First-principles data

## Y₂C₃N₆ in C2/m
PBEsol results
atomic volume: 12 A^3/atom

## BaSrMg₂O₈ in C2, superlattice with a 1 + 1 repeat
LDA results
average electron effective mass: 1.48 m_0

## CaYSeS in P4/mmm, 3 + 3 superlattice
HSE06 results
atomic volume: 23 A^3/atom

## LaNbVSi₂C in P4/mmm, superlattice with a 1 + 1 repeat
PBEsol results
density of states within about 0.4 eV of the Fermi energy: 0.609 states/eV per atom

## Sc₂Se₃, nanosheet, 180°-twisted bilayer with Se directly above non-interfacial Se
rev-vdW-DF2 results
electron affinity: 5.1 eV

## CoIr₂PdSi₂Ge₂ in P1, superlattice with a 2 + 2 repeat
SevenNet-l3i5 (machine-learned potential) results
enthalpy of formation: -0.5 eV atom⁻¹

## CoAgCu₄ in C2/m, superlattice with a 2 + 2 repeat
HSE06 results
net spin moment: 0.3 μB/atom

## ReWTe₄ in P-3m1, superlattice with a 2 + 2 repeat
r²SCAN+rVV10 results
theoretical density: 9.379 g cm⁻³
mean nearest-neighbor separation: 2.713 Å
cell length a: 3.594 Å
c: 27.87 Å
average nearest-neighbor distance around W (CN = 6): 2.735 Å
average nearest-neighbor distance around Re (CN = 6): 2.691 Å

## HfTiNi₃CuGa₂ in P3m1, superlattice with a 1 + 1 repeat
PBEsol results
density of states within about 0.4 eV of the Fermi energy: 0.572 states/eV per atom

## Mn₂Cu₅Ni₅ in Pmm2, superlattice with a 1 + 1 repeat
r²SCAN results
remark: not the ground state
theoretical density: 8.697 g cm⁻³
mean nearest-neighbor separation: 2.472 Å
cell length a: 2.634 Å
unit-cell edge length b: 4.092 Å
c: 12.77 Å
average nearest-neighbor distance around Cu (CN = 12): 2.536 Å

## TaNbGaC in Pm, 1 + 1 superlattice
r²SCAN results
enthalpy of formation: -0.6 eV atom⁻¹

## Cs2AgCuTe2 in P-6m2
MS2 results
calculated bandgap: 0.5 eV

## InGaAl₂Sb₂As₂ in P2, superlattice with a 1 + 1 repeat
r²SCAN+D3(BJ) results
calculated bandgap: 0.0 eV

## WS₂ in R-3m
rev-vdW-DF2 results
density of states within about 0.4 eV of the Fermi energy: 0.403 states/eV per atom

## MoPd₃ in I4/mmm
LDA results
density of states within about 0.4 eV of the Fermi energy: 0.773 states/eV per atom

## CoPdNi₂ in R-3m
PBEsol+DMFT results
calculated bandgap: 0.0 eV

## L12 PtNi₃
PBEsol results
enthalpy of formation: -0.1 eV atom⁻¹

## Ir4GaSn2Pb in P-6m2, 1 + 1 superlattice
r²SCAN results
density of states within about 0.4 eV of the Fermi energy: 0.439 states/eV per atom

## W₂IrPt in P2/m, superlattice with a 4 + 4 repeat
r²SCAN-L results
density of states within about 0.4 eV of the Fermi energy: 0.567 states/eV per atom

## KAu2P in I-42d
SCAN results
hole conductivity effective mass (directional harmonic mean): 0.298 m_0

## Ga₂AlInPAs₃ in Pm, superlattice with a 3 + 3 repeat
HSE06 results
hole conductivity effective mass (directional harmonic mean): 0.213 m_0

## FeIr₂Co in P4/mmm
PBEsol results
Hill-averaged Poisson ratio: 0.242
polycrystalline longitudinal sound velocity: 5.595 km/s
S-wave velocity of the polycrystalline material: 3.264 km/s
θD from the mean sound velocity: 466.7 K

## YNi₄In in F-43m
MS-B86bl results
density of states within about 0.4 eV of the Fermi energy: 0.760 states/eV per atom

## SrMg2SnGe in P4/mmm, 2 + 2 superlattice
PBEsol results
enthalpy of formation: -0.5 eV atom⁻¹

## AgIn₃SbAsSe₂ in Pm, superlattice with a 2 + 2 repeat
PET-OMAD-S (machine-learned potential) results
K0: 48 GPa

## HfZrCu₂SnSiP₂ in Pmm2, superlattice with a 1 + 1 repeat
HISS+SOC results
calculated bandgap: 0.0 eV

## MgZnS₂ in P3m1, superlattice with a 1 + 1 repeat
HSE06 results
atomic volume: 21 A^3/atom

## SnGeSTe in R3m
PBEsol results
calculated bandgap: 0.2 eV

## Ru₂Co₂Cu₂AlGa in P4mm, superlattice with a 2 + 2 repeat
HSE06 results
remark: doubtful: the cell isn't fully relaxed
calculated bandgap: 0.0 eV

## HfNbSi in Ima2
PET-MAD-S 1.6 (machine-learned potential) results
K0: 148 GPa

## UCo₄Sn in F-43m
LDA results
reflectance R at λ = 589 nm: 62.59 %
index of refraction at 589 nm: 3.685
extinction coefficient at 589 nm: 4.178
index of refraction at 193 nm: 1.343
extinction coefficient at 193 nm: 2.336

## Ta4ReWMnCr in Pmm2, 3 + 3 superlattice
r²SCAN results
remark: doubtful: the cells may differ in a second way, such as a distortion that only some of them made, so their differences needn't come from the stated change
average nearest-neighbor distance around Mn (CN = 8): 2.686 Å
average nearest-neighbor distance around Cr (CN = 8): 2.702 Å